Crystal; System; Theory; Remark; Result
bare Ru(0001); "N atom (bonded to 2 C and Hf, and to Ru of the surface; one of 3 alike) of intact adsorbed Hf(NEt2)4, coverage 0.63 per nm²"; PBEsol ΔSCF on r²SCAN+rVV10 geometries; its lab check passed, but had no case like this; N 1s BE (vs. EF, one-point calibration to experiment) 398.67 eV
hydroxylated β-Ga2O3(010) (5.8 terminal OH/nm², 5.8 bridging OH/nm²); "N atom (in C8H26HfN4; bonded to 2 C and Hf; one of 2 alike) of reacted Hf(NMe2)4 (turned into C8H26HfN4 (with H2 from the slab, on O)), coverage 0.73 per nm²"; PBEsol ΔSCF on r²SCAN+rVV10 geometries; "its lab check passed, but had no case like this; other products may be lower"; N 1s core ionization energy (relative to the vacuum level of the surface with no adsorbate, calibrated using one experimental peak) 402.99 eV
α-cristobalite SiO2(101) with 4.9 single silanols per nm²; "N atom (in C7H17HfN2O2; bonded to 2 C and Hf; one of 2 alike) of the adsorbed product of the step O-Hf(NEtMe)3* + HCOOH → O-Hf(NEtMe)2(O2CH)* + HNEtMe (earlier: Hf(NEtMe)4 binds at O-H and loses NEtMe as HNEtMe), coverage 0.61 per nm²"; HSE06 ΔSCF on r²SCAN+rVV10 geometries; "its lab check passed, but had no case like this; the product may have lower forms"; N 1s core ionization energy (relative to the vacuum level of the surface with no adsorbate, calibrated using one experimental peak) 403.33 eV
surface-fluorinated monoclinic HfO2(001) bearing 7.6 bridging fluorine atoms per square nanometer; "N atom (bonded to 2 C and Hf, and to Hf of the surface; one of 2 alike) of intact adsorbed HfCp(NMe2)3, coverage 0.95 per nm²"; r²SCAN ΔSCF on r²SCAN+rVV10 geometries; "its lab check passed, but had no case like this; one of several forms of this termination; the surface is metastable, as it has a lower form"; N 1s core ionization energy (relative to the vacuum level of the surface with no adsorbate, calibrated using one experimental peak) 403.42 eV
Si0.5Ge0.5(100)(2×1) surface with one chlorine atom bonded to each end of every dimer; "N atom (in C6H16NSi; bonded to 2 C and Si) of reacted SiH3(NiPr2) (split into C6H16ClNSi (with Cl from the slab, with no bond to the surface) and H (on Ge)), coverage 0.82 per nm²"; HSE06 ΔSCF on r²SCAN+rVV10 geometries; "its lab check passed, but had no case like this; one random arrangement of the alloy; other products may be lower"; N 1s core ionization energy (relative to the vacuum level of the surface with no adsorbate, calibrated using one experimental peak) 403.34 eV
AlN(10-10), with one NH2 on each top Al and one H on each top N; "surface N atom (bonded to 2 H and Al, and to In of the adsorbate; accepting an H bond from N, donating 2 H bonds to N; 0.1 Å above the adsorbate-free surface's top heavy atom) beside intact adsorbed InMe3, coverage 1.08 per nm²"; r²SCAN ΔSCF on r²SCAN+rVV10 geometries; its lab check passed, but had no case like this; "N 1s core ionization energy (relative to the vacuum level of the surface with no adsorbate, calibrated using one experimental peak) 402.34 eV; N 1s BE shift from the substrate signal 1.47 eV; initial-state N 1s chemical shift referenced to the substrate signal 0.71 eV; final-state term of ΔEB(N 1s) relative to the substrate peak 0.76 eV"
W(110)-(2×1) with 0.5 ML of O in threefold hollow sites; "N atom (in C6H18HfN3; bonded to 2 C and Hf; one of 2 alike) of the adsorbed product of the step Hf(NMe2)4 → Hf(NMe2)3* + NMe2*, coverage 0.88 per nm²"; r²SCAN ΔSCF on r²SCAN+rVV10 geometries; "its lab check passed, but had no case like this; the product may have lower forms; the hole is probably overscreened in this small cell"; N 1s BE (vs. EF, one-point calibration to experiment) 398.01 eV
β-Si3N4 (0001) surface without adsorbates; "surface N atom (bonded to 2 Si, and to Ti of the adsorbate; 0.3 Å below the adsorbate-free surface's top heavy atom; N-Si 1.68 to 1.72 Å, N-adsorbate Ti 2.34 Å) beside reacted Ti(NMe2)4 (split into C6H18N3Ti (on N and Si) and C2H6N (on Si)), coverage 0.67 per nm²"; PBEsol ΔSCF on r²SCAN+rVV10 geometries; "its lab check passed, but had no case like this; the surface is metastable, as it has a lower form; other products may be lower"; "N 1s core ionization energy (relative to the vacuum level of the surface with no adsorbate, calibrated using one experimental peak) 401.95 eV; N 1s BE shift from the substrate signal -0.86 eV"
uncovered (110) face of tantalum; "N atom (in H3N2; bonded to 2 H and N, and to Ta of the surface) of the adsorbed product of the step N2H4 → NHNH2* + H* (N2H4 dissociates at a bond to H), coverage 0.81 per nm²"; r²SCAN ΔSCF on r²SCAN+rVV10 geometries; the product may have lower forms; N 1s BE (vs. EF, one-point calibration to experiment) 400.50 eV
m-ZrO2(010) with TiN(001) top and bottom electrodes and 5.5 additional O atoms per nm²; "N atom (bonded to 6 Ti at 2.09 to 2.14 Å; 3.1 Å from the defect's centre; 4.3 Å into the electrode from the electrode's outer plane) at an N vacancy (4.3 Å into the electrode from the electrode's outer plane) in a stack"; LAK ΔSCF on r²SCAN geometries; "atoms' shifts narrowly missed their lab check; one small model of the interface"; "N 1s core-electron binding energy (CEBE) from the Fermi level, with one-line calibration to experiment 397.26 eV; N 1s core-level shift relative to the mean binding energy inside the defect-free electrode 0.14 eV"
bare (110) face of GaAs; "N atom (bonded to 2 C and Ti, and to Ga of the surface; one of 2 alike) of intact adsorbed Ti(NMe2)4, coverage 0.74 per nm²"; HSE06 ΔSCF on r²SCAN+rVV10 geometries; its lab check passed, but had no case like this; N 1s core ionization energy (relative to the vacuum level of the surface with no adsorbate, calibrated using one experimental peak) 403.68 eV
TiN(111) with a mixed O/OH termination (O:OH = 2:1) filling all sites of the next N layer; "N atom (in C12H35HfN4; bonded to 2 C and Hf) of reacted Hf(NEtMe)4 (turned into C12H35HfN4 (with H3 from the slab, on O)), coverage 0.62 per nm²"; r²SCAN ΔSCF on r²SCAN+rVV10 geometries; "its lab check passed, but had no case like this; an idealized termination; other products may be lower; the hole is probably overscreened in this small cell; a charge-transfer final state, so the main line may lie higher"; "N 1s BE (vs. EF, one-point calibration to experiment) 399.58 eV; N 1s BE shift from the substrate signal 2.36 eV; final-state term of ΔEB(N 1s) relative to the substrate peak 1.66 eV"
bare (100)-oriented germanium surface with asymmetric dimers in a primitive (2×2) pattern; N atom (bonded to N and C, and to Ge of the surface) of intact adsorbed benzotriazole, coverage 0.78 per nm²; r²SCAN ΔSCF on r²SCAN+rVV10 geometries; "its lab check passed, but had no case like this; less sure, as electrons probably drifted into a level that the hole pulls down"; N 1s core ionization energy (relative to the vacuum level of the surface with no adsorbate, calibrated using one experimental peak) 405.74 eV
a-Al2O3/a-In3GaZn2O8 stack; "added N atom (bonded to 1 O at 1.54 Å and 3 Al at 1.87 to 2.01 Å; 5.2 Å into the amorphous Al2O3 from the interface) at an O vacancy with added N (charge +1; 5.2 Å into the amorphous Al2O3 from the interface) in a stack"; HSE06 ΔSCF; "atoms' shifts narrowly missed their lab check; one small model of the interface; includes a wider rearrangement of the stack"; core-level N 1s binding energy (on a scale that puts the mean O 1s line of the amorphous Al2O3 at 531 eV, calibrated to one measured line of each element) 399.00 eV
bare cubic TaN(100), distorted; "N atom (bonded to 2 C and Zr, and to Ta of the surface; N-C 1.47 Å, N-Zr 2.40 Å, N-surface Ta 2.31 Å; one of 2 alike) of intact adsorbed ZrCp(NMe2)3, coverage 0.65 per nm²"; PBEsol ΔSCF on r²SCAN+rVV10 geometries; "its lab check passed, but had no case like this; the thin slab distorts; the surface is metastable, as it has a lower form; the slab is probably too thin, so it may be 0.4 eV off"; "N 1s BE (vs. EF, one-point calibration to experiment) 399.15 eV; N 1s BE shift from the substrate signal 0.52 eV"
uncovered (111) face of copper; N atom (bonded to 2 H and C, and to Cu of the surface) of intact adsorbed tBuNH2, coverage 1.14 per nm²; r²SCAN ΔSCF on r²SCAN+rVV10 geometries; its lab check passed, but had no case like this; N 1s BE (vs. EF, one-point calibration to experiment) 399.52 eV